tetragonal Au₂TiSc (space group P4/mmm) by DFT (PBEsol) → elastic stiffness coefficient c12 118.6 GPa, elastic stiffness coefficient c13 122.5 GPa, elastic stiffness coefficient c33 165.6 GPa, elastic stiffness coefficient c44 53.35 GPa, largest atomic spin magnetic moment 0.465 μB, Drude ħω_p (rms average over x, y and z) 4.404 eV
NbMnPt2 (space group I4/mmm) by DFT (PBEsol) (remark: not the ground state) → elastic stiffness coefficient c12 193.6 GPa, elastic stiffness coefficient c13 175.5 GPa, elastic stiffness coefficient c33 408.3 GPa, elastic stiffness coefficient c44 145.9 GPa, largest atomic spin magnetic moment 2.898 μB, Poisson's ratio from the Hill-averaged bulk and shear moduli 0.284
trigonal Ce₂O₂Te (space group P3̄m1) by DFT (PBEsol) → elastic stiffness coefficient c12 62.98 GPa, elastic stiffness coefficient c13 58.79 GPa, elastic stiffness coefficient c33 163.0 GPa, elastic stiffness coefficient c44 63.58 GPa, Poisson's ratio from the Hill-averaged bulk and shear moduli 0.260, longitudinal sound velocity vl (polycrystalline) 4.775 km s⁻¹
cubic MnMo₂Fe (space group F4̄3m) by DFT (PBEsol) → elastic stiffness coefficient c12 186.4 GPa, elastic stiffness coefficient c44 118.0 GPa, largest atomic spin magnetic moment 1.867 μB, Poisson's ratio from the Hill-averaged bulk and shear moduli 0.313, longitudinal sound velocity vl (polycrystalline) 6.325 km s⁻¹, transverse elastic wave velocity in the polycrystal 3.300 km s⁻¹
KGaSn (space group P63/mmc) by DFT (PBEsol) → elastic stiffness coefficient c12 18.06 GPa, elastic stiffness coefficient c13 5.32 GPa, elastic stiffness coefficient c33 28.46 GPa, elastic stiffness coefficient c44 8.85 GPa, Poisson's ratio from the Hill-averaged bulk and shear moduli 0.215, longitudinal sound velocity vl (polycrystalline) 3.330 km s⁻¹
MnFeGa (space group I4mm) by DFT (PBEsol) → elastic stiffness coefficient c12 169.3 GPa, elastic stiffness coefficient c13 152.0 GPa, elastic stiffness coefficient c33 244.0 GPa, elastic stiffness coefficient c44 110.3 GPa, largest atomic spin magnetic moment 2.294 μB, Poisson's ratio from the Hill-averaged bulk and shear moduli 0.343
rhombohedral SbInF₆ (space group R3̄) by WC → elastic stiffness coefficient c12 13.48 GPa
rhombohedral MgSiF₆ (space group R3̄) by AM05 → elastic stiffness coefficient c12 -47.75 GPa
cubic Ru₂MnAs (space group Fm3̄m) by DFT (PBEsol) → elastic stiffness coefficient c12 184.5 GPa, elastic stiffness coefficient c44 110.5 GPa, largest atomic spin magnetic moment 3.311 μB, Poisson's ratio from the Hill-averaged bulk and shear moduli 0.317, longitudinal sound velocity vl (polycrystalline) 6.034 km s⁻¹, transverse elastic wave velocity in the polycrystal 3.122 km s⁻¹
cubic In₂CoPd (space group Fm3̄m) by DFT (PBEsol) → elastic stiffness coefficient c12 130.2 GPa, elastic stiffness coefficient c44 66.75 GPa, largest atomic spin magnetic moment 0.828 μB, Poisson's ratio from the Hill-averaged bulk and shear moduli 0.391
YFe2Zn (space group R3m) by DFT (PBEsol) → elastic stiffness coefficient c12 94.94 GPa, elastic stiffness coefficient c13 60.69 GPa, elastic stiffness coefficient c33 124.0 GPa, elastic stiffness coefficient c44 44.42 GPa, largest atomic spin magnetic moment 1.424 μB, Poisson's ratio from the Hill-averaged bulk and shear moduli 0.296
HfCo2Ag (space group P4/mmm) by DFT (PBEsol) → elastic stiffness coefficient c12 121.3 GPa, elastic stiffness coefficient c13 152.5 GPa, elastic stiffness coefficient c33 257.2 GPa, elastic stiffness coefficient c44 125.5 GPa, largest atomic spin magnetic moment 0.531 μB, Poisson's ratio from the Hill-averaged bulk and shear moduli 0.287
tetragonal CuAg₂Co (space group P4/mmm) by DFT (PBEsol) → elastic stiffness coefficient c12 91.44 GPa, elastic stiffness coefficient c13 126.2 GPa, elastic stiffness coefficient c33 174.3 GPa, elastic stiffness coefficient c44 72.50 GPa, largest atomic spin magnetic moment 1.773 μB, Poisson's ratio from the Hill-averaged bulk and shear moduli 0.352
cubic GaIrRuV (space group F4̄3m) by DFT (LDA) → elastic stiffness coefficient c12 262.6 GPa, elastic stiffness coefficient c44 108.9 GPa, largest atomic spin magnetic moment 0.691 μB, Poisson's ratio from the Hill-averaged bulk and shear moduli 0.398, longitudinal sound velocity vl (polycrystalline) 5.254 km s⁻¹, transverse elastic wave velocity in the polycrystal 2.162 km s⁻¹
cubic NiMn₂Cr (space group Fm3̄m) by DFT (PBEsol) (remark: doubtful) → elastic stiffness coefficient c12 170.3 GPa, elastic stiffness coefficient c44 120.6 GPa, largest atomic spin magnetic moment 2.391 μB, Poisson's ratio from the Hill-averaged bulk and shear moduli 0.362
tetragonal ZnCoMn₂ (space group P4mm) by DFT (PBEsol) (remark: doubtful) → elastic stiffness coefficient c12 94.54 GPa, elastic stiffness coefficient c13 120.5 GPa, elastic stiffness coefficient c33 208.6 GPa, elastic stiffness coefficient c44 116.3 GPa, largest atomic spin magnetic moment 2.224 μB, Poisson's ratio from the Hill-averaged bulk and shear moduli 0.277
Ni3N (space group P-6m2) by DFT (PBEsol) → elastic stiffness coefficient c12 151.8 GPa, elastic stiffness coefficient c13 154.9 GPa, elastic stiffness coefficient c33 398.0 GPa, elastic stiffness coefficient c44 67.99 GPa, largest atomic spin magnetic moment 0.550 μB, Poisson's ratio from the Hill-averaged bulk and shear moduli 0.329
NiPd2Zn (space group Fm-3m) by DFT (PBEsol) → elastic stiffness coefficient c12 179.1 GPa, elastic stiffness coefficient c44 115.8 GPa, largest atomic spin magnetic moment 0.455 μB, Drude ħω_p (rms average over x, y and z) 4.063 eV, orientationally averaged ρλ figure of merit 10.98 10⁻¹⁶ Ω m², Poisson's ratio from the Hill-averaged bulk and shear moduli 0.381
trigonal CdLiRbF₆ (space group P312) by WC → elastic stiffness coefficient c12 23.82 GPa
Pd2CoAu (space group P4/mmm) by DFT (PBEsol) → elastic stiffness coefficient c12 126.3 GPa, elastic stiffness coefficient c13 171.3 GPa, elastic stiffness coefficient c33 244.9 GPa, elastic stiffness coefficient c44 86.57 GPa, largest atomic spin magnetic moment 2.054 μB, Poisson's ratio from the Hill-averaged bulk and shear moduli 0.351
tetragonal Fe₂WZr (space group P4/mmm) by DFT (PBEsol) → elastic stiffness coefficient c12 149.7 GPa, elastic stiffness coefficient c13 181.0 GPa, elastic stiffness coefficient c33 271.3 GPa, elastic stiffness coefficient c44 51.59 GPa, largest atomic spin magnetic moment 1.024 μB, Poisson's ratio from the Hill-averaged bulk and shear moduli 0.378
Ni3Pd (space group I4/mmm) by DFT (PBEsol) → elastic stiffness coefficient c12 188.9 GPa, elastic stiffness coefficient c13 177.2 GPa, elastic stiffness coefficient c33 301.0 GPa, elastic stiffness coefficient c44 121.6 GPa, largest atomic spin magnetic moment 0.720 μB, Poisson's ratio from the Hill-averaged bulk and shear moduli 0.319